B8 barium oxide by HSE06 => calculated electronic band gap 3.8 eV; vs experimental value: BaO (Fm-3m): band gap 4.2 eV (single crystal)
TaScN2 [R3m] by HSE06 => cell volume per atom 11 A^3/atom
TiCrMo2C2N2 [P-3m1], 2 + 2 superlattice by PET-OMat-S (machine-learned potential) => Voigt–Reuss–Hill shear modulus 199.8 GPa, Hill-averaged Young's modulus 495.7 GPa, elastic constant C11 535.2 GPa, elastic constant C12 176.5 GPa, elastic constant C13 180.7 GPa, elastic constant C33 751.8 GPa
Ba3STeSe [P2/m], periodic 1/1 multilayer by PBEsol => cell volume per atom 36 A^3/atom
AuTa3 [P4/mmm] by LDA => ΔHf -0.1 eV/atom
wurtzite aluminum nitride [P63mc] by vdW-DF-cx => electron band mass 0.36 m0
Sn2Au3Ag3 [Pmn21], periodic 2/2 multilayer by r2SCAN (remark: doubtful) => density of electronic states g(E) within roughly 0.4 eV on either side of the Fermi level 0.264 states/eV per atom
Mo2AsP [Pmm2], periodic 3/3 multilayer by MACE-MPA-0 (machine-learned potential) => ΔHf -0.4 eV/atom
Ir6FeCr [P4/mmm], periodic 1/1 multilayer by LDA (remark: doubtful) => MCA energy (positive for easy-axis anisotropy) 0.081 meV/atom, magnetocrystalline anisotropy energy density (positive for an easy axis) 0.992 MJ/m³, atomic orbital magnetic moment (most magnetic element) 0.164 Bohr magnetons
MoCrB [P4/nbm], periodic 2/2 multilayer by MACE-MPA-0 (machine-learned potential) => Voigt–Reuss–Hill shear modulus 140.9 GPa, Hill-averaged Young's modulus 363.1 GPa, ν_VRH 0.288, polycrystalline longitudinal sound velocity 7.592 km/s, S-wave velocity of the polycrystalline material 4.140 km/s, Debye temperature (elastic) 624.1 K
W2RhCo [P4/mmm] by WC => density of electronic states g(E) within roughly 0.4 eV on either side of the Fermi level 0.719 states/eV per atom
Ni3CoMo [Cm] by PBEsol => ΔHf -0.1 eV/atom
Ni2YSiGe [P4/nmm], periodic 1/1 multilayer by r²SCAN-L => density of electronic states g(E) within roughly 0.4 eV on either side of the Fermi level 0.527 states/eV per atom
Ru2BiSb [Pmc21], 1 + 1 superlattice by SevenNet-0 (machine-learned potential) => incompressibility 120 GPa
Cs2LuScTe4 [R-3m], 1 + 1 superlattice by PBEsol => cell volume per atom 36 A^3/atom
VNbKCsN4 [Pmm2], periodic 2/2 multilayer by r2SCAN => electron band mass 0.35 m0